DFT results

We ran LDA on orthorhombic FeAl6 (Cmcm) and found that its D(E) averaged from about 0.4 eV below to about 0.4 eV above EF is 0.342 states/eV per atom. When a neutral indium vacancy (V_In) in monoclinic Mg2CuInSe4 (Cm) (32-atom host supercell, chemical potentials taken from the elemental phases) is calculated with SevenNet-0 (machine-learned potential), the energy of formation is 2.70 eV. We ran r²SCAN on the (010) orthorhombic IrPTe surface (Pmn21) (9.8 Å thick film) and found that its average distance from each atom to its closest neighbor is 2.420 Å, its slab thickness between the outermost nuclei is 9.462 Å and its minimum nearest-neighbour distance is 2.303 Å. When KCrS2 (R-3m) is measured, the ordered moment is 3.04 μB (for Cr, powder neutron diffraction). We ran SCAN+rVV10 on KCrS2 (P-3m1) and found that its largest local spin magnetic moment μ_spin is 3.015 μ_B. We ran HSE on La2Fe2Al2C (C2/m) (remark: doubtful: it includes the strain energy of another functional's geometry) and found that its formation energy from the elements is 0.06 eV atom⁻¹. When the (100) tetragonal LaPtPdGa2 surface (P4/nmm) (4.3 Å thick film) is calculated with PET-OMat-S (machine-learned potential), the γ_surf is 0.93 J/m². When a sheet of trigonal Li2TeCl6 (P-31m) (1 ML) is calculated with rVV10, the formation energy from the elements is -1.29 eV atom⁻¹. We ran GGA-PBEsol on a neutral H interstitial in ZrPd5Ag2 (I4/mmm) (32-atom cell) and found that its D(E) averaged from about 0.4 eV below to about 0.4 eV above EF is 0.353 states/eV per atom. We ran LDA on neutral antisite aluminum on the hafnium sublattice (Al_Hf) in tetragonal Hf2IrAl8 (P4/mmm) (33-atom host supercell) and found that its D(E) averaged from about 0.4 eV below to about 0.4 eV above EF is 0.368 states/eV per atom. We ran GGA-PBEsol on the (010) orthorhombic Ni5Si surface (Cmmm) (10.2 Å thick film) (remark: doubtful) and found that its net spin moment is 0.13 μB per atom. We ran HSE on the (100) orthorhombic BeZn2SSe2 surface (Imm2) (7.6 Å thick film) and found that its ionization potential is 6.40 eV. When tetragonal ordered Au4Si0.5Ge0.5O4 (P-4) is calculated with WC, the conduction-band effective mass is 0.81 m_e. We ran SevenNet-0 (machine-learned potential) on orthorhombic YGeBi (Cmcm) and found that its minimum optical phonon frequency ω_min at the Γ point (imaginary modes negative) is 23.04 cm⁻¹. We ran r²SCAN+D4 on monoclinic copper sulphate (P21/m) (remark: not the ground state; doubtful) and found that its hole conductivity effective mass (directional harmonic mean) is 2.962 m_e. When tetragonal GeScBiTe4 (I-4m2) is calculated with GGA-PBEsol, the calculated bandgap energy is 0.00 eV. We ran N12 on Pd2AgCuIn (R3m) and found that its D(E) averaged from about 0.2 eV below to about 0.2 eV above EF is 0.444 states/eV per atom. We ran vdW-DF-C09 on the (110) surface of LaY2Cu (P4/mmm) (9.9 Å film) (remark: doubtful: it includes the strain energy of another functional's geometry) and found that its γ_surf is 1.25 J/m². When a neutral manganese vacancy (V_Mn) (next to 4 Nb and 4 Ta) in tetragonal TaNb2Mn3 (P4/mmm) (24-atom host supercell) is calculated with r²SCAN, the D(E) averaged from about 0.4 eV below to about 0.4 eV above EF is 0.408 states/eV per atom. When neutral antisite aluminum on the phosphorus sublattice (Al_P) (site 1 of 2) in hexagonal Al3NP2 (P63mc) (48-atom host supercell) is calculated with r²SCAN, the calculated electronic gap between occupied and empty levels is 0.000 eV. We ran optB88-vdW on a sodium atom occupying a strontium lattice site (Na_Sr) (8-fold site) in orthorhombic Sr3PdP4 (Immm) (on 1 of 12 sublattice sites) (remark: doubtful: it includes the strain energy of another functional's geometry) and found that its substitution energy E_sub is 2.08 eV. We ran rSCAN on cubic PbNbO3 (Pm-3m) and found that its D(E) averaged from about 0.4 eV below to about 0.4 eV above EF is 0.356 states/eV per atom. When undoped MgTiO3 (R-3) is measured, the band gap is 3.7 eV (298 K). We ran PBEsol0 on a rhodium atom occupying a titanium lattice site (Rh_Ti) in geikielite (magnesium titanium trioxide) (R-3) (on 1 of 8 sublattice sites) (remark: doubtful) and found that its calculated widest DOS gap near the Fermi level EF is 2.568 eV. When the (010) monoclinic K2CaSn2S4 surface (C2/m) (6.0 Å thick film) is calculated with HSE, the ionization potential is 4.58 eV. When Cs2TaBr2I4 (C2/m) is calculated with GGA-PBEsol, the minimum nearest-neighbour distance is 2.535 Å.